DFT results

compound & case & theory & remark & thermodynamic charge transition level ε(+2/+1) relative to the valence band maximum of monolayer WSe$_{2}$ [eV] & (+2/+1) transition level below the conduction band minimum of monolayer WSe$_{2}$ [eV] & (+2/+1) charge transition level above the a-HfO$_{2}$ VBM [eV] & separation between the amorphous HfO$_{2}$ conduction-band edge and the +2/+1 trap level, E$_{C}$ − E$_{t}$ [eV] & thermodynamic charge transition level ε(+1/0) relative to the valence band maximum of monolayer WSe$_{2}$ [eV] & (+1/0) transition level below the conduction band minimum of monolayer WSe$_{2}$ [eV] \\
\hline
W_Hf near the amorphous HfO$_{2}$/WSe$_{2}$ monolayer heterointerface & 1.8 Å from interface 1 in a-HfO$_{2}$, coordinated by 5 O & HSE06+D3(BJ) & one site in one model; includes a wider rearrangement of the stack; this method missed its lab check & 0.48 & 1.27 & 2.84 & 2.72 & 1.41 & 0.34 \\